First-principles data

We ran PBE0-D3(BJ)//ωB97X-D3(BJ) on gaseous Si(nBu)F2 (name: butyldifluorosilicon) (remark: this method's mean absolute error is over its lab check's limit) and found that its adiabatic electron affinity is 1.48 eV.
When gaseous AlH2(iPr) (name: dihydrido(isopropyl)aluminium) is calculated with CCSD(T)//ωB97X-D3(BJ) (remark: not checked against measurements), the adiabatic electron affinity is 0.34 eV and the anion vertical detachment energy is 0.95 eV.
We ran ωB97M-V//ωB97X-D3(BJ) on gaseous CH2CHCHCH (remark: not checked against measurements) and found that its adiabatic electron affinity is 1.14 eV.
We ran CCSD(T)//ωB97X-D3(BJ) on gaseous AlHFCl (name: chlorofluorohydridoaluminium) (remark: not checked against measurements) and found that its adiabatic electron affinity is 0.72 eV and its anion vertical detachment energy is 1.79 eV.
We ran r²SCAN-D4//ωB97X-D3(BJ) on gaseous HfCp(OH)3 (name: (cyclopentadienyl)trihydroxohafnium) (remark: not checked against measurements; the ion is at best metastable) and found that its adiabatic electron affinity is -0.66 eV and its anion vertical detachment energy is 1.15 eV.
When gaseous Zn(OH)(Me-amd) (name: (N,N'-dimethylacetamidinato)(hydroxo)zinc) is calculated with r²SCAN-D4//ωB97X-D3(BJ) (remark: not checked against measurements; the ion is at best metastable; a dipole-bound anion wouldn't show in this basis), the adiabatic electron affinity is -0.11 eV.
We ran r²SCAN-D4//ωB97X-D3(BJ) on gaseous Hf(CF3)(OMe)3 (name: trimethoxo(trifluoromethyl)hafnium) (remark: not checked against measurements; the ion is at best metastable; a dipole-bound anion wouldn't show in this basis) and found that its adiabatic electron affinity is 0.09 eV.
When gaseous ZrClBr2 (name: dibromochlorozirconium) is calculated with CCSD(T)//ωB97X-D3(BJ) (remark: not checked against measurements; a ground state's spin is unsure), the adiabatic electron affinity is 1.43 eV and the anion vertical detachment energy is 1.70 eV.
We ran B2GP-PLYP-D3(BJ)//ωB97X-D3(BJ) on gaseous IrCp(cod) (name: (1,5-cyclooctadiene)(cyclopentadienyl)iridium) (remark: not checked against measurements; the ion is at best metastable) and found that its adiabatic electron affinity is -0.68 eV and its anion vertical detachment energy is 0.31 eV.
When gaseous Mo(EtCp)2H2 (name: bis(ethylcyclopentadienyl)dihydridomolybdenum) is calculated with r²SCAN-D4//ωB97X-D3(BJ) (remark: not checked against measurements; the ion is at best metastable), the adiabatic electron affinity is -0.40 eV and the anion vertical detachment energy is 0.70 eV.
When gaseous SeO2Cl (name: chlorodioxoselenium) is calculated with ωB97M-V//ωB97X-D3(BJ), the adiabatic electron affinity is 4.52 eV.
When gaseous TiCp(NMe2) (name: (cyclopentadienyl)(dimethylamido)titanium) is calculated with PBE0-D3(BJ)//ωB97X-D3(BJ) (remark: not checked against measurements; a ground state's spin is unsure; more diffuse functions might bind the anion more), the adiabatic electron affinity is 0.22 eV and the anion vertical detachment energy is 0.29 eV.
We ran B2GP-PLYP-D3(BJ)//ωB97X-D3(BJ) on gaseous GaHMe2 (name: hydridodimethylgallium) (remark: not checked against measurements; the ion is at best metastable) and found that its adiabatic electron affinity is -0.10 eV and its anion vertical detachment energy is 0.61 eV.
When gaseous Co(acac)2 (name: bis(acetylacetonato)cobalt) is calculated with r²SCAN-D4//ωB97X-D3(BJ) (remark: not checked against measurements; the double hybrid and the other functionals disagree; a ground state's spin is unsure), the adiabatic electron affinity is 0.45 eV and the anion vertical detachment energy is 1.05 eV.
When gaseous ZrCp(NH2) (name: amido(cyclopentadienyl)zirconium) is calculated with PBE0-D3(BJ)//ωB97X-D3(BJ) (remark: not checked against measurements; a ground state's spin is unsure), the adiabatic electron affinity is 0.28 eV and the anion vertical detachment energy is 0.30 eV.
When gaseous TeOF2 (name: difluorooxotellurium) is calculated with B2GP-PLYP-D3(BJ)//ωB97X-D3(BJ), the adiabatic electron affinity is 2.06 eV.
We ran ωB97M-V//ωB97X-D3(BJ) on gaseous ZrH2Cl (name: chlorodihydridozirconium) (remark: not checked against measurements; a structure keeps a stray imaginary mode; a ground state's spin is unsure) and found that its adiabatic electron affinity is 1.06 eV.
When gaseous MoO(Me-amd) (name: (N,N'-dimethylacetamidinato)oxomolybdenum) is calculated with r²SCAN-D4//ωB97X-D3(BJ) (remark: not checked against measurements; a ground state's spin is unsure), the adiabatic electron affinity is 0.25 eV and the anion vertical detachment energy is 0.28 eV.
When gaseous ZrOCl (name: chlorooxozirconium) is calculated with ωB97M-V//ωB97X-D3(BJ) (remark: not checked against measurements; spin-contaminated), the adiabatic electron affinity is 1.56 eV and the anion vertical detachment energy is 1.60 eV.
We ran B2GP-PLYP-D3(BJ)//ωB97X-D3(BJ) on gaseous Nb(NH2)4 (name: tetraamidoniobium) (remark: not checked against measurements; a ground state's spin is unsure; the ion is at best metastable) and found that its adiabatic electron affinity is -0.42 eV and its anion vertical detachment energy is 0.62 eV.
When gaseous InH(OSiMe3) (name: hydrido(trimethylsiloxo)indium) is calculated with ωB97M-V//ωB97X-D3(BJ) (remark: not checked against measurements), the adiabatic electron affinity is 2.05 eV.
When gaseous ZrCpMe2 (name: (cyclopentadienyl)dimethylzirconium) is calculated with r²SCAN-D4//ωB97X-D3(BJ) (remark: not checked against measurements; a ground state's spin is unsure), the adiabatic electron affinity is 0.24 eV and the anion vertical detachment energy is 0.31 eV.
We ran PBE0-D3(BJ)//ωB97X-D3(BJ) on gaseous Si2F6 (name: hexafluorodisilane) (remark: this method's mean absolute error is over its lab check's limit) and found that its adiabatic electron affinity is 0.71 eV.
When gaseous ZrCp(NMe2)2 (name: (cyclopentadienyl)bis(dimethylamido)zirconium) is calculated with r²SCAN-D4//ωB97X-D3(BJ) (remark: not checked against measurements; a ground state's spin is unsure; more diffuse functions might bind the anion more; the ion is at best metastable), the adiabatic electron affinity is 0.04 eV and the anion vertical detachment energy is 0.07 eV.